{"formula": "substitutional Ga on the As site near the interface of Al₂O₃ on cation-terminated In₀.₅Ga₀.₅As(001)", "case": "(2 Ga, 2 In)-coordinated site in In₀.₅Ga₀.₅As, d = 4.7 Å from interface 2, lower cation-terminated (001) face in contact with Al₂O₃", "xc": "HSE06 hybrid DFT", "remark": "one site in one model; one charge is only metastable; this method missed its lab check", "vertical level above valence band of In0.5Ga0.5As (charge -1 to -2) [eV]": 0.97, "relaxation energy after the vertical transition (charge -1 to -2) [eV]": 0.25, "vertical level above valence band of In0.5Ga0.5As (charge -2 to -1) [eV]": 0.49, "relaxation energy after the vertical transition (charge -2 to -1) [eV]": 0.23, "mass-weighted displacement ΔQ between the charge states (-1/-2) [amu^½ Å]": 3.0}